Simulation summary

| formula | case | functional | remark | change in the ferromagnetic slab's spin moment on coating [μB per molecule] |
|---|---|---|---|---|
| clean Co(0001) | ordered monolayer of the sulfonic acid C18H38O3S (R-SO3H → RSO3* + ½ H2, R = octadecyl), coverage 3.17 molecules nm⁻², 1 per surface cell | rev-vdW-DF2 | not checked against measurements; uncertain by about 0.2 μB | 0.0 |